We ran rev-vdW-DF2 on solid Ga2(C5H9O2)2(Et)4 (C5H9O2 has SMILES [O-]CC1CCCO1) (molecular crystal, space group P21/c, 4 formula units per primitive cell, hypothetical packing copied from the Al analogue) and found that its calculated density is 1.395 g cm⁻³ and its lattice parameter (unique axis) is 7.970 angstrom.
When tetragonal (P42/nmc) HfO2 with Y on 6.25% of the cation sites, Ti on 3.12% of the cation sites and compensating vacancies on 1.56% of the O sites (stress-free, one quasi-random Hf29Y2TiO63 cell) is calculated with r²SCAN+rVV10, the crystal density is 10.055 g cm⁻³ and the effective polar phonon frequency ω_eff is 215 cm-1.
When Mo₃₅Al₆₅ (amorphous) (quenched from the melt) is calculated with GGA-PBEsol (remark: a learned potential made the glass), the volumetric mass density is 5.46 g cm⁻³.
We ran r²SCAN+rVV10 on scandium-doped ZrO₂, monoclinic P21/c polymorph, 6.25% cation-site substitution, 1.56% of O sites vacant as compensation (epitaxially strained to the (111) plane of the polar phase at -1% biaxial strain, in its own lowest-energy orientation, single Zr₃₀Sc₂O₆₃ SQS) (remark: the monoclinic phase is strongly distorted) and found that its crystal density is 5.682 g cm⁻³ and its effective polar phonon frequency ω_eff is 295 cm-1.